Calculated properties

rearranged form of amorphous SiO2 with F, one impact of a neutral 35 eV Ar atom, incident along the normal, on a line that passes 0.56 Å from F 1.4 Å below the top and 0.92 Å from Si 2.3 Å below the top, slab at 0 K, at the moment of the greatest force on the projectile by HSE06 on r2SCAN geometries (remark: not checked against measurements; one trajectory, not a mean; a learned potential made the glass) → potential energy change ΔE_pot from the resting slab and far-off projectile 11.59 eV
fluorinated monoclinic HfO2(-111) surface with 18.3 F atoms per nm², one impact of a neutral 25 eV Ar atom, incident along the normal, on a line that passes 1.14 Å from F 1.0 Å above the top and 1.30 Å from Hf 0.5 Å below the top, slab at 0 K, at the moment of the greatest force on the projectile by RPBE on r2SCAN geometries (remark: not checked against measurements; one trajectory, not a mean) → potential energy change ΔE_pot from the resting slab and far-off projectile 6.24 eV
clean Si(100)-p(2×2) with buckled dimers, one impact of a neutral 50 eV Ar atom, incident at 75° from the normal, on a line that passes 1.56 Å from Si at the top and 1.55 Å from Si 0.7 Å below the top, slab at 0 K, at the moment of the greatest force on the projectile by r2SCAN+rVV10 on r2SCAN geometries (remark: not checked against measurements; one trajectory, not a mean) → potential energy change ΔE_pot from the resting slab and far-off projectile 4.11 eV
clean (100)-oriented tungsten surface, one impact of a neutral 15 eV He atom, incident along the normal, on a line that passes 0.46 Å from W at the top and 1.80 Å from W 1.5 Å below the top, slab at 0 K, at the moment of the greatest force on the projectile by PBEsol on r2SCAN geometries (remark: not checked against measurements; one trajectory, not a mean) → potential energy change ΔE_pot from the resting slab and far-off projectile 12.39 eV
bare Pt(111), one impact of a neutral 6.8 eV Xe atom, incident at 30° from the normal, on a line that passes 2.00 Å from Pt at the top and 1.15 Å from Pt at the top, slab at 0 K, at the moment of the greatest force on the projectile by r2SCAN (remark: not checked against measurements; one trajectory, not a mean) → potential energy change ΔE_pot from the resting slab and far-off projectile 3.64 eV
restructured variant of non-crystalline Si3N4 carrying both NH and F, one impact of a neutral 25 eV Ar atom, incident along the normal, aimed at a point 0.1 Å from the highest Si atom, on a line that passes 0.69 Å from F 0.6 Å above the top and 0.10 Å from Si 0.8 Å below the top, slab at 0 K, at the moment of the greatest force on the projectile by r2SCAN+rVV10 on r2SCAN geometries (remark: not checked against measurements; one trajectory, not a mean; a learned potential made the glass) → potential energy change ΔE_pot from the resting slab and far-off projectile 7.70 eV
(0001) face of graphite, one impact of a neutral 5 eV Ar atom, incidence angle 60° from the surface normal, impact parameters 1.42 and 1.17 Å to two top-layer C atoms, slab at 0 K, at peak force on the projectile by PBEsol on r2SCAN geometries (remark: not checked against measurements; one trajectory, not a mean) → potential energy change ΔE_pot from the resting slab and far-off projectile 0.94 eV
monolayer MoS2, one impact of a neutral 75 eV Ar atom, incident along the normal, aimed at a point 0.1 Å from the middle of the widest gap between the top atoms, on a line that passes 1.73 Å from S at the top and 1.87 Å from S at the top, slab at 0 K, at the moment of the greatest force on the projectile by RPBE on r2SCAN geometries (remark: not checked against measurements; one trajectory, not a mean) → potential energy change ΔE_pot from the resting slab and far-off projectile 13.35 eV
initially bare Cu(111), after adding 9.1 Cl per nm², one impact of a neutral 25 eV Ar atom, incident along the normal, on a line that passes 0.30 Å from Cu 0.5 Å below the top and 1.30 Å from Cu 2.5 Å below the top, slab at 0 K, at the moment of the greatest force on the projectile by r2SCAN+rVV10 on r2SCAN geometries (remark: not checked against measurements; one trajectory, not a mean) → potential energy change ΔE_pot from the resting slab and far-off projectile 15.97 eV
clean Si0.5Ge0.5(100) with the p(2×2) buckled-dimer reconstruction, one impact of a neutral 25 eV Ar atom, incident along the normal, on a line that passes 0.68 Å from Ge 4.4 Å below the top and 1.25 Å from Si 5.8 Å below the top, slab at 0 K, at the moment of the greatest force on the projectile by PBEsol on r2SCAN geometries (remark: not checked against measurements; one trajectory, not a mean) → potential energy change ΔE_pot from the resting slab and far-off projectile 16.30 eV